First-principles data

compound	space group	case	method	remark	site preference energy over off-center H in a vacant Rh site (any replaced atom returned to the bulk) [eV]
Rh	Fm-3m	interstitial H, 108-site supercell	r2SCAN	not checked against measurements	1.32